With r2SCAN+rVV10, we obtain for a substitutional Br impurity at the Te site (Br(Te)) (6-fold site) in GeAs2Te4 [R-3m, rhombohedral] (1 of 16 replaced) a cell parameter a of 4.105 Å, a c-axis length of 40.34 Å, an average nearest-neighbor distance at the 6-coordinate dopant site of 3.053 Å and a per-atom volume change ΔV/V0 of 0.994 %.

With r²SCAN, we obtain for Sc2Se3 (scandium(III) selenide) [R-3, rhombohedral] a cell parameter a of 6.690 Å and a c-axis length of 19.09 Å.

With r²SCAN, we obtain for Sn substituting for Ta (site 1 of 2) in Ta2W2MoSi10 [Fmm2] (1 in 6) a cell parameter a of 4.611 Å, a unit cell dimension b of 7.912 Å, a c-axis length of 23.05 Å, an average nearest-neighbor distance at the 10-coordinate dopant site of 2.780 Å and a per-atom volume change ΔV/V0 of 1.337 %.

With r²SCAN, we obtain for a substitutional Cu impurity at the Si site (Cu(Si)) in chalcopyrite magnesium silicon arsenide [I-42d, tetragonal] (1 of 10 replaced) a cell parameter a of 5.941 Å, a c-axis length of 10.59 Å, an average nearest-neighbor distance at the 4-coordinate dopant site of 2.360 Å and a per-atom volume change ΔV/V0 of -0.157 %.